Computed values

Within DFT-r2SCAN, NiSb3 in Im-3 is found to have a ρ of 7.27 g/cc, a signed distance to the hull of all other phases (positive above) of 15 meV/atom, a cohesion energy of 3.20 eV atom⁻¹ and an electronic density of states at the Fermi level N(EF) of 0.63 per eV per atom. Na₂LiAlF₆ (sodium lithium aluminum fluoride) in No. 14 was studied in DFT-r2SCAN, where its ρ equals 3.11 g/cc, its signed distance to the hull of all other phases (positive above) equals 0 meV/atom and its cohesion energy equals 4.70 eV atom⁻¹. Within DFT-r2SCAN, barium hydride nitride (Ba₂NH) in No. 166 is found to have a ρ of 5.01 g/cc, a signed distance to the hull of all other phases (positive above) of 13 meV/atom and a cohesion energy of 3.47 eV atom⁻¹. Ni₂ZnGe (nickel zinc germanide) in No. 225 was studied in DFT-r2SCAN, where its ρ equals 8.99 g/cc, its signed distance to the hull of all other phases (positive above) equals 49 meV/atom, its cohesion energy equals 3.87 eV atom⁻¹ and its electronic density of states at the Fermi level N(EF) equals 0.44 per eV per atom. Cs3SnF5 in Pc was studied in r2SCAN+rVV10, where its ρ equals 4.81 g/cc and its cohesion energy equals 3.96 eV atom⁻¹. Within DFT-r2SCAN, the Na-Li-Bi compound Na₅LiBi₃ in No. 5 is found to have a ρ of 4.93 g/cc, a cohesion energy of 2.01 eV atom⁻¹ and an electronic density of states at the Fermi level N(EF) of 0.18 per eV per atom. Sr₂MnReO₆ (strontium manganese rhenium oxide) in No. 225 was studied in r2SCAN+U, where its ρ equals 6.62 g/cc and its electronic density of states at the Fermi level N(EF) equals 0.29 per eV per atom. Y2VMoO7 in Imma was studied in r2SCAN+U, where its ρ equals 5.54 g/cc, its signed distance to the hull of all other phases (positive above) equals 26 meV/atom and its electronic density of states at the Fermi level N(EF) equals 0.03 per eV per atom. Within r2SCAN+rVV10, Ba₂AsCl in No. 166 is found to have a ρ of 4.45 g/cc, a signed distance to the hull of all other phases (positive above) of -17 meV/atom and a cohesion energy of 4.24 eV atom⁻¹. MnFeF₄ (manganese iron fluoride) in No. 109 was studied in r2SCAN+U+rVV10, where its ρ equals 4.11 g/cc and its signed distance to the hull of all other phases (positive above) equals 5 meV/atom. scheelite-type YVO4 in I41/a was studied in DFT-r2SCAN, where its ρ equals 4.78 g/cc, its signed distance to the hull of all other phases (positive above) equals 23 meV/atom and its cohesion energy equals 6.63 eV atom⁻¹. In experiments on YVO4 (I41/amd), the density is 4.22 g/cm³ (298 K). MnTiO₄ (manganese titanium oxide) in No. 12 was studied in r2SCAN+U, where its ρ equals 3.82 g/cc and its signed distance to the hull of all other phases (positive above) equals 43 meV/atom. Within DFT-r2SCAN, double perovskite strontium gadolinium tantalate is found to have a ρ of 7.06 g/cc, a signed distance to the hull of all other phases (positive above) of -31 meV/atom and a cohesion energy of 6.68 eV atom⁻¹. Within DFT-r2SCAN, K2IrO4 in I4/mmm is found to have a ρ of 5.50 g/cc, a signed distance to the hull of all other phases (positive above) of 65 meV/atom, a cohesion energy of 4.11 eV atom⁻¹ and an electronic density of states at the Fermi level N(EF) of 0.37 per eV per atom. Within r2SCAN+D4, NSOF₅ in No. 6 is found to have a ρ of 2.33 g/cc. Within DFT-r2SCAN, iron monoxide (FeO) in No. 15 is found to have a ρ of 5.15 g/cc, a signed distance to the hull of all other phases (positive above) of 173 meV/atom, a cohesion energy of 5.02 eV atom⁻¹ and an electronic density of states at the Fermi level N(EF) of 0.09 per eV per atom. In the lab, FeO (cubic, Fm-3m) shows a cohesive energy of 4.8079 eV per atom (0 K). In the lab, FeO (wüstite, rock-salt, Fm-3m) shows a density of 5.5 g/cm³.